Calculated properties

rhombohedral barium metatitanate (R3m), palladium substituting for titanium (Pd(Ti)) by r2SCAN with HSE06 band edges (remark: less sure for a partly filled d or f shell; a charge may not be stable; the host's gap is unsure) -> (−1/0) acceptor level above the valence band 2.08 eV, (−1/0) acceptor level below the conduction band 1.87 eV, (−2/−1) double acceptor level above the valence band 2.10 eV, (−2/−1) double acceptor level below the conduction band 1.86 eV